When AgRh<sub>2</sub>Zr<sub>2</sub> (P4/mbm) is calculated with r2SCAN+SOC, the density of electronic states g(E) within roughly 0.4 eV on either side of the Fermi level is 0.639 states/eV per atom. When HfVTa2Ge2 (I4mm) is calculated with BEEF-vdW, the density of electronic states g(E) within roughly 0.4 eV on either side of the Fermi level is 0.635 states/eV per atom.